[r2SCAN with semicore states] amorphous indium-gallium oxide (1:5 In:Ga), Ga atom (bonded to 4 O at 1.83 to 1.86 Å) (the 2nd highest in coupling of 3 such), defect-free, quenched sample 3 (remark: such values missed their lab check; a learned potential made the glass): quadrupole coupling C_Q of ⁷¹Ga = 14.6 MHz
[r²SCAN] TiC in Fm-3m, cubic, vacancy-mediated migration of Sb, on C's site, paired with a vacancy of C (remark: not checked against measurements; activation energies built on it missed their lab check): migration barrier (in all three dimensions) = 3.03 eV, top of the highest hop in which the guest moves (above the lowest guest-vacancy pair) = 1.94 eV
[r²SCAN] a-In–Ga–Zn–O with cation ratio In:Ga:Zn = 3:2:1, Ga atom (with a share of the trapped electrons; neighbours O at 1.89, 1.90 and 1.90 Å; nearest metal Zn at 2.65 Å; 2.68 Å from the defect) at interstitial H (charge -1; as a hydroxyl; nearest metals In at 2.6 Å, In at 2.6 Å, Ga at 2.7 Å, In at 2.7 Å and Ga at 3.0 Å) (remark: such values missed their lab check; a learned potential made the glass; it may ionize in a larger cell; metals trap two of the electrons, and in HSE06 such forms are almost never as stable as charge +1): quadrupole coupling C_Q of ⁷¹Ga = -8.6 MHz, field-gradient asymmetry η = 0.10
[harmonic transition-state theory on r2SCAN+rVV10//rev-vdW-DF2] dissociation of adsorbed AlH2(N(CH3)3) into adsorbed AlH(N(CH3)3) and an adsorbed H atom on the Al-terminated (100) surface of NiAl (remark: the same calculation in rev-vdW-DF2 missed its lab check on barriers): log10 of the forward rate constant in s⁻¹ (200 °C) = 9.4, log10 of the forward rate constant in s⁻¹ (300 °C) = 10.1, log10 of the forward rate constant in s⁻¹ (400 °C) = 10.6, log10 of the backward rate constant in s⁻¹ (300 °C, per site at unit coverages) = 8.0